## Co7 Ir3 [P3m1, #156], Ni-for-Co substitution (site 6 of 7), 14.3% Ni-doped
DFT (LDA) results
remark: doubtful: the run may have ended in a false, metastable or unconverged electronic or spin state
density of states within about 0.4 eV of the Fermi level: 1.342 states/eV per atom
spin polarisation near the Fermi level: -16.24 %
net spin moment of the cell: 2.13 μB
largest spin moment on one atom: 1.733 μB

## beta-TiCl3 [P63/mcm]
r2SCAN+rVV10 results
remark: doubtful
density of states within about 0.4 eV of the Fermi level: 0.382 states/eV per atom
spin polarisation near the Fermi level: 28.51 %

## Ag5 O6 Pb2 [P-31m, #162], Sb-for-Pb substitution, substituted fraction x = 1/4
DFT-PBE results
density of states within about 0.4 eV of the Fermi level: 0.100 states/eV per atom

## Bi1 F1 In2 [P4/nmm, #129], Se-for-Bi substitution, 12.5% Se-doped
PBE+D3 results
density of states within about 0.4 eV of the Fermi level: 0.281 states/eV per atom

## MoTaS4 [P-6m2]
DFT-PBEsol results
density of states within about 0.4 eV of the Fermi level: 0.332 states/eV per atom

## C2 Hf3 N2 Ti1 [P4mm, #99]
AM05 results
density of states within about 0.4 eV of the Fermi level: 0.233 states/eV per atom

## Ti1 W1 [Cmmm, #65], Sc-for-Ti substitution, substituted fraction x = 1/16
DFT-PBEsol results
density of states within about 0.4 eV of the Fermi level: 1.234 states/eV per atom

## Ge1 Si1 W1 [I4mm, #107]
DFT (r2SCAN) results
density of states within about 0.4 eV of the Fermi level: 0.150 states/eV per atom